Formula	Symmetry	Theory	Computed band gap [eV]
InAl2PSb2	#156	rev-vdW-DF2	0.00